Computed values

With PET-OMAD-S (machine-learned potential), we obtain for wurtzite ZnO (P63mc) (-1.5% biaxial strain in the (11-20) plane) a strain energy of 2.934 meV/atom and an average in-plane stress (tensile positive) of -2.546 GPa.
Calculations on ZnHgSeTe (R3m) (uniaxial strain ε = +2% along [112̄0]) with Stillinger-Weber (force field) yield a strain energy of 1.888 meV/atom and a longitudinal stress in uniaxial tension (+) or compression (−) of 1.106 GPa.
With MACE-MPA-0 (machine-learned potential), we obtain for Cr₂FeSe₄ (C2/m) ((010)-plane biaxial strain: -1.5%) a strain energy of 2.226 meV/atom and an average in-plane stress (tensile positive) of -1.259 GPa.
With PBE, we obtain for SnTiBa₂O₆ (Pmm2) ((010)-plane biaxial strain: +0.5%) a strain energy of 0.410 meV/atom and an average in-plane stress (tensile positive) of 1.119 GPa.
Calculations on SnPb₃O₄ (Pm) ((001)-plane biaxial strain: +1%) with rev-vdW-DF2 yield a strain energy of 0.819 meV/atom and an average in-plane stress (tensile positive) of 0.904 GPa.
With MACE-MPA-0 (machine-learned potential), we obtain for Zn₅MgO₆ (Cm) (uniaxial strain ε = +2.4% along [001]) a strain energy of 2.271 meV/atom and a longitudinal stress in uniaxial tension (+) or compression (−) of 2.491 GPa.
Calculations on ZB gallium monoarsenide (uniaxial strain ε = +1% along [110]) with PBE+D3(BJ) yield a strain energy of 0.761 meV/atom and a longitudinal stress in uniaxial tension (+) or compression (−) of 1.072 GPa.
With PET-MAD-S 1.6 (machine-learned potential), we obtain for ordered Hf₀.₂₅Zr₀.₇₅O₂ (Pmm2) (uniaxial strain ε = -1% along [010]) a strain energy of 0.994 meV/atom and a longitudinal stress in uniaxial tension (+) or compression (−) of -2.731 GPa.